Compound; Symmetry; Theory; Result
Br6 Ca1 Cs1 Ti1; C2; r2SCAN+U+rVV10; "energy above the convex hull 55 meV atom⁻¹; crystallographic density Dx 3.35 g cm⁻³"
Mg3Ru5P4; Pm; r²SCAN; "G 72.8 GPa; elastic modulus 192 GPa; ν 0.32; crystallographic density Dx 6.89 g cm⁻³; B 171 GPa; universal anisotropy 0.47"
Cr4 Ir5 V1; P4/mmm; r²SCAN; "d(log moment)/d(log volume) 1.89; B 230 GPa"
I2 Pb4 Te3; C2/m; HSE06; "calculated smallest direct band-gap energy Eg,dir 1.61 eV; calculated electronic band gap Eg with SOC included 0.68 eV; calculated lowest direct energy gap with spin–orbit effects 0.84 eV"
Ca3 Cr2 La1 O12 Ti2; P1; r2SCAN+U; "per-atom electron population of the occupied La(5d) states 1.2; La 5d-band center vs. VBM (occupied states) -3.61 eV; per-atom electron population of the occupied La(4f) states 0.2; La 4f-band center vs. VBM (occupied states) -2.51 eV; per-atom electron population of the occupied Cr(3d) states 4.0; Cr 3d-band center vs. VBM (occupied states) -2.90 eV"
Cu3 Sr2 Zn5; P-4m2; r²SCAN; "CIE L* 89; CIE a* -1; b* value 10; CIELAB chroma C* 10"
Eu(NH3)2Cl2; C2/m; r2SCAN+rVV10; average volume per atom 15 A^3/atom
Ba2 Ga3 Ge1; Fmmm; r²SCAN; "principal component of the electric field gradient at the germanium site -4.81 ×10²¹ V/m²; (Vxx − Vyy)/Vzz at the Ge site 0.25; Ge NQCC (absolute value) 22.8 MHz; highest zero-field quadrupole resonance frequency of the Ge nuclei 3.78 MHz"
Cu1 Pt2 Y2; Immm; r²SCAN; "real permittivity ε′ at 633 nm -2.2; imaginary part of the dielectric function at 633 nm 16"
V7Au; I4/mmm; r²SCAN; ρ × λ (worst axis) 13.0 ×10⁻¹⁶ Ω m²
Ga1 Nb2 Pt9; P4/mmm; r²SCAN; "imaginary part of the dielectric constant due to interband transitions at 3 eV 28; imaginary part of the dielectric constant due to interband transitions at 5 eV 8.0"
SnGeS2; P21/m; HSE06; "calculated smallest direct band-gap energy Eg,dir 1.53 eV; calculated electronic band gap Eg with SOC included 1.13 eV; calculated lowest direct energy gap with spin–orbit effects 1.52 eV"
K3 S6 Sc2 U1; C2/m; HSE06; calculated smallest direct band-gap energy Eg,dir 1.03 eV
Ni1 Pd1 Pt2; P4/mmm; r²SCAN; B0 230 GPa
Ba6Zn5In; Cmmm; r²SCAN; "position of the reflectivity dip 700 nm; dip reflectivity R_dip 55 %"
Au1 Pd2 Zr1; I4/mmm; r²SCAN; "Pd NQCC (absolute value) 26.4 MHz; highest zero-field quadrupole resonance frequency of the Pd nuclei 7.92 MHz"